DFT results

At the RPBE level, H2O2 adsorbed on bare Ti(0001) (coverage 0.84 per nm², reacted: split into 2 × OH (on Ti), 1 O-O bond opened) (remark: the slab's magnetism is unchecked) shows a shortest bond length between an O atom of the adsorbate and an Ti atom of the surface of 2.11 Å.

At the optB88-vdW level, clean C54-TiSi2(001) with adsorbed CF3COOH (coverage 0.64 per nm², intact) (remark: the thin slab distorts; the surface is metastable, as it has a lower form) shows a shortest bond length between an O atom of the adsorbate and an Ti atom of the surface of 2.21 Å.

At the vdW-DF2 level, AlMe2(OiPr) adsorbed on TiN(111), with a full layer of O in the places of the next N (coverage 1.08 per nm², intact) (remark: an idealized termination; a bond of the surface opens) shows a shortest bond length between an O atom of the adsorbate and an Ti atom of the surface of 1.98 Å.

At the r2SCAN+rVV10 level, atomic O adsorbed on fluorinated rutile TiO2(110), with 5.2 terminal F and 5.2 bridging F per nm² (coverage 0.87 per nm²) (remark: the surface is metastable, as it has a lower form) shows a shortest bond length between an O atom of the adsorbate and an Ti atom of the surface of 1.96 Å and a d(O_ads–O_surf), shortest of 1.44 Å.